Simulation summary

Calculations on an O atom (bonded to 1 Ga and 3 Zn; 3.54 Å from the defect) at an O vacancy (charge +2; the missing O was bonded to 2 In and 2 Zn; nearest metals In at 2.2 Å, Zn at 2.2 Å, Zn at 2.2 Å, In at 2.3 Å and Zn at 3.6 Å) in amorphous In-Ga-Zn-O (In:Ga:Zn = 5:1:6) with DFT-r2SCAN (remark: not checked against measurements; a learned potential made the glass; includes a lasting rearrangement of the glass; without the cell's charged background, about 0.2 eV higher per unit of positive charge; with the core hole its sign may differ) yield an initial-state O 1s binding-energy shift (relative to its element's mean in the defect-free film) of 0.15 eV and an initial-state O 1s binding-energy shift (relative to the same atom without the defect) of 0.00 eV.

Calculations on an O atom (bonded to 1 In, 2 Ga and 1 Zn at 1.84 to 2.25 Å) in amorphous In-Ga-Zn-O (In:Ga:Zn = 1:2:1) (non-defective cell, melt-quench realization 3) with r2SCAN with semicore states (remark: such values missed their lab check; a learned potential made the glass) yield a quadrupole coupling C_Q of ¹⁷O of 2.50 MHz.